{"formula": "V_O with added H near the a-La2O3/a-SiO2 interface", "case": "depth in a-La2O3 = 2.4 Å, relative to interface 1", "xc": "HISS", "remark": "one site in one model; shallow levels aren't counted; the passivant doesn't stay bonded at the defect; includes a wider rearrangement of the stack; its depth differs with its charge", "stable charge with the Fermi level at the VBM of amorphous La2O3 [e]": 3, "stable charge with the Fermi level at the CBM of amorphous La2O3 [e]": -1}